First-principles data

compound & functional & remark & n-type Schottky barrier height [eV] & p-type Schottky barrier height [eV] \\
\hline
film of Sn (101) (I4_1/amd) on Ca2Sn (100) (Pnma) & r²SCAN+rVV10 with HSE06 band edges & this method failed a lab check: a barrier's change between two metals on one substrate & 0.386 & -0.00658 \\
film of Ta3Al2C (110) (P4_132) on K2PdCl6 (110) (Fm-3m) & r²SCAN+rVV10 with HSE06 band edges & this method failed a lab check: a barrier's change between two metals on one substrate & 0.187 & 1.95 \\
film of NdGa2 (0001) (P6/mmm) on ThSiO4 (100) (I4_1/amd) & r²SCAN+rVV10 with HSE06 band edges & this method failed a lab check: a barrier's change between two metals on one substrate; 4f levels left out & 1.20 & 5.60 \\
film of B13C2 (01-12) (R-3m) on Ag2O3 (010) (Fdd2) & r²SCAN+rVV10 with HSE06 band edges & this method failed a lab check: a barrier's change between two metals on one substrate & 0.244 & 1.46 \\